a lone Ru adatom on the Zn-alloyed Mo(110) surface, with Zn in 25% of top-layer sites was studied in r²SCAN+rVV10 (remark: the added element's arrangement is assumed), where its distance to the nearest Mo atom (at the easiest hop's saddle) equals 2.19 Å, its height above the clean surface's outermost atom (at the easiest hop's saddle) equals 1.59 Å, its Bader charge (at the easiest hop's saddle) equals -0.47 e and its magnitude of its Hirshfeld spin moment (at the easiest hop's saddle) equals 0.21 μB.